Compound	Symmetry	Case	Functional	Remark	Result
C40 vanadium disilicide(11-20) surface	P6422, no. 181	5.3 Å film	r²SCAN	-	density of states within about 0.2 eV of the Fermi level 0.659 states/eV per atom
Nb8Ir	I4/mmm	(110) surface, 6.8 Å film	GGA-PBEsol	-	density of states within about 0.2 eV of the Fermi level 1.070 states/eV per atom
FeTi2Si2	C2/m	-	mBEEF	-	density of states within about 0.2 eV of the Fermi level 0.498 states/eV per atom
rock-salt yttrium monoselenide(001) surface	-	5.7 Å film	r²SCAN	-	density of states within about 0.2 eV of the Fermi level 0.385 states/eV per atom
La2HfZrPt2	Ibam	(001) surface, 9.3 Å film	r2SCAN+SOC	-	density of states within about 0.2 eV of the Fermi level 1.068 states/eV per atom
Mn3Ga2Al2	-	slab cut parallel to the (100) plane, about 8 Å thick (on the ordered crystal's own axes), with In for the outermost Al	HSE06	-	density of states within about 0.2 eV of the Fermi level 0.429 states/eV per atom; spin polarisation near the Fermi level -46.09 %; largest spin moment on one atom 3.824 μB
ScSe5	Cmcm	sheet, 2 layers	r2SCAN+D3(BJ)	doubtful	density of states within about 0.2 eV of the Fermi level 0.306 states/eV per atom
La2BiTe(001) surface	I41/amd, no. 141	9.7 Å film	optPBE-vdW	doubtful	density of states within about 0.2 eV of the Fermi level 0.491 states/eV per atom
Ti2CSb(11-20) surface	R-3m, no. 166	6.4 Å film	HSE06	-	density of states within about 0.2 eV of the Fermi level 0.363 states/eV per atom
PdBiAs(001) surface	P213, no. 198	6.3 Å film	r²SCAN	doubtful	density of states within about 0.2 eV of the Fermi level 0.398 states/eV per atom
TiCrIrZn(110) surface	F-43m, no. 216	8.5 Å film	r²SCAN	doubtful	density of states within about 0.2 eV of the Fermi level 0.619 states/eV per atom; spin polarisation near the Fermi level 4.42 %; largest spin moment on one atom 3.602 μB
FeCo3Ni8(10-10) surface	P-31m, no. 162	11.0 Å film	LDA	-	density of states within about 0.2 eV of the Fermi level 1.259 states/eV per atom; spin polarisation near the Fermi level -76.03 %; largest spin moment on one atom 2.619 μB
RuRhNi2	I-4m2	(100) surface, 7.2 Å film	BLYP	-	density of states within about 0.2 eV of the Fermi level 1.779 states/eV per atom
NbPtSi(001) surface	Pnma, no. 62	7.4 Å film	r²SCAN	-	density of states within about 0.2 eV of the Fermi level 0.695 states/eV per atom
BaAg2Sb2(110) surface	P4/nmm, no. 129	7.2 Å film	MS0	-	density of states within about 0.2 eV of the Fermi level 0.547 states/eV per atom
Rh4CoNi5	C2/m	(100) surface, 12.8 Å film	GGA-PBEsol	-	density of states within about 0.2 eV of the Fermi level 1.661 states/eV per atom; spin polarisation near the Fermi level -21.42 %; largest spin moment on one atom 1.797 μB
MgIn2P2	P63/mmc	-	HSE06	-	density of states within about 0.2 eV of the Fermi level 0.023 states/eV per atom
rutile vanadium dioxide(001) surface	P42/mnm, no. 136	4.2 Å film	LDA	-	density of states within about 0.2 eV of the Fermi level 0.447 states/eV per atom; spin polarisation near the Fermi level 91.65 %; largest spin moment on one atom 0.757 μB
AgZn4	C2/m	(001) surface, 11.6 Å film	HSE06	-	density of states within about 0.2 eV of the Fermi level 0.208 states/eV per atom
Hf2Fe3Sn(10-10) surface	P63/mmc, no. 194	4.4 Å film	HSE06	-	density of states within about 0.2 eV of the Fermi level 0.399 states/eV per atom; spin polarisation near the Fermi level 23.41 %; largest spin moment on one atom 2.934 μB
HfVS2Te2	P2/m, no. 10	-	r²SCAN	-	density of states within about 0.2 eV of the Fermi level 0.419 states/eV per atom; spin polarisation near the Fermi level 62.35 %; largest spin moment on one atom 1.526 μB
SrIn5	P6/mmm, no. 191	-	HISS	-	density of states within about 0.2 eV of the Fermi level 0.424 states/eV per atom
Mn3Rh2Pt(10-10) surface	P-3m1, no. 164	11.1 Å film	GGA-PBEsol	-	density of states within about 0.2 eV of the Fermi level 0.889 states/eV per atom; spin polarisation near the Fermi level 43.31 %; largest spin moment on one atom 4.004 μB
Au2Cu	-	slab cut parallel to the (001) plane, about 11 Å thick, with Pd for the outermost Au	HSE06	-	density of states within about 0.2 eV of the Fermi level 0.285 states/eV per atom